Calculated properties

1. Si: the Si(001) surface with 1 Cl, 1 P and 4 H added, structure d32396: PBEsol energy relative to the initial configuration -1.13 eV
2. HfO2: monoclinic HfO2 with 2 N and 1 Si added, and 1 Hf and 1 O removed, structure b3cdc1: PBEsol energy relative to the initial configuration -1.14 eV